First-principles data

At the ωB97M-V//ωB97X-D3(BJ) level, gaseous Mo(allyl)2 (name: bis(allyl)molybdenum) (remark: a ground state's spin is unsure) shows a ground-state multiplicity of 3.
According to rev-vdW-DF2, the decomposition of chemisorbed or physisorbed CHOH to surface-bound HCO and H on Al/Rh-terminated RhAl(110) has an O-H bond length in the transition state (breaking bond) of 1.29 Å, an absolute value of the transition-state imaginary frequency, frozen slab of 1216 1/cm, a net adsorbate charge at the transition state from Bader analysis of -0.23 e and a ZPE difference between transition state and initial state of -0.19 eV.
At the r2SCAN-D4/SMD//B3LYP-D4 level, the aqueous cleavage of the Si-O bond of Si(OSiH3)(OH)2-OH (a cluster model of SiO2) by HF2⁻ (3 further explicit waters, etchant at 1 mol/L, associative path) (remark: this method missed its lab check; the change with temperature is unreliable) shows a log10 k (Eyring, per bond, k in s⁻¹, 80 °C, 1 M etchant) of 5.8.
According to RPBE, Ru2Al3 in I4/mmm, No. 139 (Os2Al3-type phase, stretched in the [001] direction under uniaxial stress conditions) (remark: not checked against measurements) has a nominal tensile strain at the stress maximum of 17.5 %.
At the r2SCAN+SOC level, Sc2Os5B4 in Pbam (r2SCAN structure, axes c < a < b) shows an average Fermi velocity of 2.73 ×10⁵ m/s.
According to r2SCAN + T-matrix and Boltzmann transport, a substitutional zinc impurity at the carbon site (Zn_C) in 4H-silicon carbide in P63mc, No. 186 (polytype 4H, h-type C site, defect charge -1, unpaired electrons: 1, carrier scattering omitted, 1E20 defects/cm3, temperature 300 K, relaxation-time approx.) (remark: this method missed its lab check on dopants that give free carriers; the defect's scattering is probably a little low; leaves out scattering by the defect's spin or reorientation; rough, as its electronic state depends on the k-points) has a ν at 50% cumulative κ_L of 2.4 THz and a phonon mean-free-path threshold below which 50% of heat conduction occurs of 1100 nm.
At the unimolecular rate theory on ωB97M(2)//PBE0-D3(BJ) level, gaseous Zr(CH3)2Cp2 (10 Pa in 100 Pa of N2) (remark: the same calculation in ωB97M-V missed its lab check on main-group rates; faster routes may be missing) shows a log10 of the summed rate of all one-step unimolecular decomposition pathways in s⁻¹ at 100 °C of -10.4, a log10 of the summed rate of all one-step unimolecular decomposition pathways in s⁻¹ at 200 °C of -5.6, a log10 of the summed rate of all one-step unimolecular decomposition pathways in s⁻¹ at 300 °C of -2.4, a log10 of the summed rate of all one-step unimolecular decomposition pathways in s⁻¹ at 400 °C of -0.2 and a decomposition temperature at a total one-step unimolecular rate of 0.01 s⁻¹ of 315 °C.
At the PBEsol + Landauer transport level, the Σ33 (554)[1-10] symmetric tilt grain boundary in bcc Ta (remark: the same calculation in r2SCAN missed its lab check) shows an area-normalized resistance of 0.612 fΩ m², a R̄ of 52.0 % and a Landauer–Büttiker conductance per unit area of 0.8499 ×10¹⁵ S/m².